Crystal; Symmetry; Theory; Result
monoclinic thallium uranium fluoride Tl2UF7; No. 15; r²SCAN+U; "electron density-of-states effective mass 16 m_0; effective conduction band density of states (300 K) 1.7e+21 per cm³; energy separation to the next conduction band of the same spin 0.15 eV; mdh* 25 m_0; effective density of states at the valence band edge at room temperature 3.1e+21 per cm³; VB1–VB2 splitting in the spin channel of the VBM 0.66 eV"
CaZr2F10; C2/c; r2SCAN; "electron density-of-states effective mass 5.4 m_0; effective conduction band density of states (300 K) 3.2e+20 per cm³; energy separation to the next conduction band 0.02 eV; hole mass 25 m_0; mdh* 24 m_0; effective density of states at the valence band edge at room temperature 2.9e+21 per cm³"
Rb3U2O5F2; Cmcm; r²SCAN+U; "electron density-of-states effective mass 3.1 m_0; effective conduction band density of states (300 K) 1.4e+20 per cm³; energy separation to the next conduction band of the same spin 0.05 eV; energy offset to the CBM of the other spin channel 0.15 eV; hole mass 13 m_0; mdh* 7.2 m_0"
monoclinic SrCa3N2Br2; No. 6; r2SCAN; "electron density-of-states effective mass 0.80 m_0; effective conduction band density of states (300 K) 1.8e+19 per cm³; energy separation to the next conduction band 0.09 eV; hole mass 12 m_0; mdh* 15 m_0; effective density of states at the valence band edge at room temperature 1.5e+21 per cm³"
rhombohedral SrMgSbI; No. 166; r²SCAN+rVV10; "electron density-of-states effective mass 1.3 m_0; effective conduction band density of states (300 K) 3.7e+19 per cm³; energy separation to the next conduction band 0.42 eV; hole mass 1.0 m_0; mdh* 2.2 m_0; effective density of states at the valence band edge at room temperature 8.4e+19 per cm³"
orthorhombic cesium lithium hafnium sulfide CsLiHfS3; No. 63; r2SCAN; "electron density-of-states effective mass 1.7 m_0; effective conduction band density of states (300 K) 5.4e+19 per cm³; energy separation to the next conduction band 0.94 eV; hole mass 0.64 m_0; mdh* 1.2 m_0; effective density of states at the valence band edge at room temperature 3.1e+19 per cm³"
hexagonal CaY4Si3O13; No. 173; r2SCAN; "electron density-of-states effective mass 4.9 m_0; effective conduction band density of states (300 K) 2.7e+20 per cm³; energy separation to the next conduction band 0.00 eV; hole mass 3.2 m_0; mdh* 6.3 m_0; effective density of states at the valence band edge at room temperature 4e+20 per cm³"
monoclinic lithium barium arsenide LiBa2As2; No. 12; r²SCAN+rVV10; "electron density-of-states effective mass 1.0 m_0; effective conduction band density of states (300 K) 2.6e+19 per cm³; energy separation to the next conduction band 0.34 eV; hole mass 0.71 m_0; mdh* 1.0 m_0; effective density of states at the valence band edge at room temperature 2.6e+19 per cm³"